DFT results

MnPdSi (P-62m, no. 189); DFT-LDA; magnetization M: 0.98 μB/atom